DFT results

InGaZnO₄ with an amorphous structure, O atom (bonded to 3 Ga at 1.87 to 1.93 Å), defect-free, quenched sample 3 | LAK on r2SCAN geometries (remark: such values missed their lab check; a learned potential made the glass) | quadrupole coupling C_Q of ¹⁷O 4.86 MHz